formula; symmetry; method; m_h* (harmonic average over directions) [m_e]
orthorhombic In2HfO5; Cmcm; r2SCAN+D3(BJ)-ATM; 1.499